compound & system & method & remark & log10 of the rate constant in s⁻¹ (once the molecule is beside the bond, 25 °C) & log10 of the rate per bond in s⁻¹ (in equilibrium with the gas at 1 bar, 25 °C) \\
\hline
borophosphosilicate glass with three B and two P to 14 Si (modelled as Si28B6P4O75) & reaction Si-O + HCl → Si-Cl + H-O of one molecule with one Si-O bond, at one 1.6 Å bond picked as typical, with the attacked Si bonded to 4 O, and the leaving O to 2 Si at an angle of 138° to the bond & transition-state theory on r2SCAN+rVV10 & not checked against measurements; the glass is a bond-switching model; may be several orders of magnitude too high; rough, as the saddle's unstable mode wasn't resolved; the attacked bond doesn't fully break; no tunnelling or back reaction & -21.7 & -22.1 \\